At the ωB97M-V//ωB97X-D3(BJ) level, the gas-phase dissociative electron attachment e⁻ + SnH3(iPr) → SnH2(iPr)⁻ + H (remark: not checked against measurements) shows a thermochemical threshold Eth(0 K) of 1.42 eV.
At the PBE0-D3(BJ)//ωB97X-D3(BJ) level, the gas-phase dissociative electron attachment e⁻ + FSO3H → SO2F + OH⁻ (parent molecule: fluorosulfonic acid) (remark: not checked against measurements) shows a thermochemical threshold Eth(0 K) of 2.20 eV.
According to CCSD(T)//ωB97X-D3(BJ), the dipolar dissociation (DD) channel e⁻ + PtCl(CO)2 → Cl⁻ + [Pt(CO)2]⁺ + e⁻ (gas phase) (remark: not checked against measurements) has a thermochemical threshold Eth(0 K) of 7.51 eV.
At the r2SCAN-D4//ωB97X-D3(BJ) level, the gas-phase EI fragmentation AlBr3(CO) + e⁻ → [AlBr2(CO)]⁺ + Br + 2e⁻ (remark: not checked against measurements) shows a thermochemical threshold Eth(0 K) of 11.26 eV.
According to ωB97M-V//ωB97X-D3(BJ), the gas-phase dissociative electron attachment e⁻ + Si(O)HBr → SiOBr⁻ + H (remark: not checked against measurements) has a thermochemical threshold Eth(0 K) of 0.14 eV.
At the B2GP-PLYP-D3(BJ)//ωB97X-D3(BJ) level, NF2⁻ formation by electron attachment to gas-phase NF2Br with loss of a neutral bromine atom (remark: not checked against measurements) shows a thermochemical threshold Eth(0 K) of -0.16 eV.
According to B2GP-PLYP-D3(BJ)//ωB97X-D3(BJ), the EI fragmentation pathway CoBr + e⁻ → Co⁺ + Br + 2e⁻ (gas phase) (remark: not checked against measurements; the double hybrid and the other functionals disagree; includes a large, rough spin-orbit shift; spin-contaminated; an electronic state is unsure) has a thermochemical threshold Eth(0 K) of 10.10 eV.
At the B2GP-PLYP-D3(BJ)//ωB97X-D3(BJ) level, the gas-phase EI fragmentation SF6 + e⁻ → [SF5]⁺ + F + 2e⁻ (remark: not checked against measurements) shows a thermochemical threshold Eth(0 K) of 13.94 eV.
At the ωB97M-V//ωB97X-D3(BJ) level, the gas-phase dissociative ionization e⁻ + InMe(OSiH3) → In(OSiH3)⁺ + CH3 + 2 e⁻ (remark: not checked against measurements) shows a thermochemical threshold Eth(0 K) of 9.87 eV.
At the PBE0-D3(BJ)//ωB97X-D3(BJ) level, the gas-phase dissociative ionization e⁻ + PHMe2 → PHMe⁺ + CH3 + 2 e⁻ (remark: not checked against measurements) shows a thermochemical threshold Eth(0 K) of 11.79 eV.
At the CCSD(T)//ωB97X-D3(BJ) level, the dissociation of an isolated CF3CHO molecule into CF2CHO and F⁻ upon capture of a free electron (parent molecule: trifluoroacetaldehyde) (remark: not checked against measurements) shows a thermochemical threshold Eth(0 K) of 1.58 eV.
According to r2SCAN-D4//ωB97X-D3(BJ), the gas-phase ion-pair formation e⁻ + ZnMe(SH) → Zn(SH)⁻ + CH3⁺ + e⁻ (remark: not checked against measurements) has a thermochemical threshold Eth(0 K) of 11.43 eV.
According to ωB97M-V//ωB97X-D3(BJ), the gas-phase EI fragmentation SbO2F + e⁻ → [SbO2]⁺ + F + 2e⁻ (remark: not checked against measurements; unsure, as CCSD(T) disagrees; a ground state's spin is unsure) has a thermochemical threshold Eth(0 K) of 13.60 eV.
According to B2GP-PLYP-D3(BJ)//ωB97X-D3(BJ), the gas-phase EI fragmentation MoBr3 + e⁻ → [MoBr2]⁺ + Br + 2e⁻ (remark: not checked against measurements) has a thermochemical threshold Eth(0 K) of 11.74 eV.
According to r2SCAN-D4//ωB97X-D3(BJ), the gas-phase dissociative ionization e⁻ + n-C3F7OCH3 → CH3OCF2CFCF3⁺ (rearranged) + F + 2 e⁻ (parent molecule: heptafluoropropyl methyl ether) has a thermochemical threshold Eth(0 K) of 12.51 eV.
At the r2SCAN-D4//ωB97X-D3(BJ) level, the gas-phase dissociative electron attachment e⁻ + Cu(acac) → Cu + acac⁻ (acac: acetylacetonato) (remark: not checked against measurements) shows a thermochemical threshold Eth(0 K) of 0.76 eV.